DFT results

Compound  Symmetry  Theory  Remark  Electron effective mass m* [m_e]
BaCaW2O8  I-4, tetragonal  r²SCAN  doubtful  2.19
Te5Se3O18  R3, rhombohedral  rVV10  -  2.04
SrCu2Te2  P-3m1, trigonal  BEEF-vdW  doubtful  0.25
RbTl2TaO4  Cm, monoclinic  N12  -  0.83
In5GaAl2O12  P1  PBEsol  -  0.22
Sr2HfS4  I4/mmm, tetragonal  LDA  doubtful: the gap is so narrow that the bands may be inverted  0.21
Al4AsSb3  Pmm2  LAK  -  0.26
CaZnAsF  P4/nmm, tetragonal  HLE17  -  0.27
GaAl5As5Sb  P3m1, trigonal  mBEEF  -  0.12
Ca2Sn3PbTe6  C2, monoclinic  HSE06  doubtful  0.14
Li2CdSnTe2Se2  Fmm2  HISS  doubtful  0.27
Al6P2As3Sb  P3m1, trigonal  r²SCAN+D3(BJ)  -  0.39
Ca2MgSbAs  Cmc21, orthorhombic  LDA  -  0.31
Au3VSe4  P-43m, cubic  r²SCAN+rVV10  -  1.76
SrSiNb2O8  C2/m, monoclinic  HSE12s  -  1.58
MgZnSe2  Cm  WC  -  0.14